Computed values

Calculations on cubic TiRhP (space group F-43m) with r²SCAN yield a hole conductivity effective mass (directional harmonic mean) of 0.559 mₑ.
With vdW-DF-cx, we obtain for tetragonal CdZnGeS4 (space group I-4) a hole conductivity effective mass (directional harmonic mean) of 0.402 mₑ.
Calculations on orthorhombic Al3InO4Cl4 (space group Fmm2) with HSE06+D3(BJ) (remark: doubtful) yield a hole conductivity effective mass (directional harmonic mean) of 1.585 mₑ.
With PBEsol, we obtain for monoclinic YSc2GaN4 (space group Pm) a hole conductivity effective mass (directional harmonic mean) of 0.544 mₑ, a polycrystalline shear modulus in the Voigt-Reuss-Hill approximation of 43.48 GPa, a Hill-averaged Young's modulus of 118.1 GPa, a ν_VRH of 0.358 and a polycrystalline longitudinal elastic wave velocity vl of 6.522 km s⁻¹.
Calculations on rhombohedral SiSbSe3 (space group R-3) with optB88-vdW yield a hole conductivity effective mass (directional harmonic mean) of 0.244 mₑ.
With r²SCAN, we obtain for trigonal LiMgTeI (space group P3m1) (remark: doubtful) a hole conductivity effective mass (directional harmonic mean) of 0.522 mₑ.
Calculations on rhombohedral SrCaS2 (space group R-3m) with PBEsol yield a hole conductivity effective mass (directional harmonic mean) of 0.482 mₑ, a polycrystalline shear modulus in the Voigt-Reuss-Hill approximation of 37.51 GPa, a Hill-averaged Young's modulus of 92.30 GPa, a C11 of 103.7 GPa and a C12 of 29.64 GPa.
With PBEsol, we obtain for monoclinic Sr4BrCl7 (space group Pm) (remark: doubtful) a hole conductivity effective mass (directional harmonic mean) of 1.515 mₑ.
Calculations on monoclinic SrInClBr2 (space group P2_1/m) with PBEsol (remark: doubtful: two programs disagree under PBEsol) yield a hole conductivity effective mass (directional harmonic mean) of 4.343 mₑ.
With LDA, we obtain for orthorhombic CdZn3SeTe3 (space group Amm2) a hole conductivity effective mass (directional harmonic mean) of 0.175 mₑ.
With LDA, we obtain for rhombohedral GaAl3BP5 (space group R3m) a hole conductivity effective mass (directional harmonic mean) of 0.302 mₑ.
Calculations on monoclinic InAlCl6 (space group C2) with BEEF-vdW (remark: doubtful) yield a hole conductivity effective mass (directional harmonic mean) of 2.590 mₑ.